DFT results

SnCSi<sub>10</sub> [#8]; AM05 (remark: doubtful: it includes the strain energy of another functional's geometry); enthalpy of formation: 0.2 eV atom⁻¹
TiNbO4 [I-4m2]; DFT (LDA) (remark: doubtful: it includes the strain energy of another functional's geometry); enthalpy of formation: -3.1 eV atom⁻¹
Mo<sub>3</sub>PtSSe<sub>4</sub>Te<sub>3</sub> [#6]; rev-vdW-DF2; enthalpy of formation: -0.4 eV atom⁻¹
HfSTe [#156]; DFT (LDA) (remark: doubtful: it includes the strain energy of another functional's geometry); enthalpy of formation: -1.3 eV atom⁻¹
CrGe<sub>2</sub>Se<sub>2</sub>S [#71]; PET-OMat-S (machine-learned potential); enthalpy of formation: -0.2 eV atom⁻¹
HfO<sub>2</sub> [#61]; MS2 (remark: doubtful: it includes the strain energy of another functional's geometry); enthalpy of formation: -3.7 eV atom⁻¹ [experiment: HfO2 (phase not stated): formation enthalpy = -1140 kJ/mol, or -3.94 eV/atom (298 K)]
TiSiGe [#22]; DFT-PBE (remark: doubtful: it includes the strain energy of another functional's geometry); enthalpy of formation: -0.4 eV atom⁻¹
Co<sub>2</sub>MnWP<sub>2</sub> [#31]; MACE-MPA-0 (machine-learned potential); enthalpy of formation: -0.5 eV atom⁻¹